Calculated properties

| Compound | Symmetry | Functional | Maximum thickness-mode coupling k_t² for longitudinal bulk acoustic waves [%] | d33,max [pC/N] | Maximum longitudinal piezoelectric constant e33 [C/m²] | Largest transverse piezoelectric stress coefficient e31,f of a film clamped in plane [C/m²] | g33,max [mV m/N] | Maximum piezoelectric energy-harvesting FOM (e31,f)²/(ε_0ε_r) [GPa] |
|---|---|---|---|---|---|---|---|---|
| Mg2AsN3 | Cmc21 | r2SCAN | 15.7 | 15.5 | 1.82 | 1.56 | 120.0 | 21.9 |
| Cd5OS4 | I-4m2 | r2SCAN+rVV10 | 3.5 | 12.6 | 0.56 | 0.62 | 130.9 | 4.3 |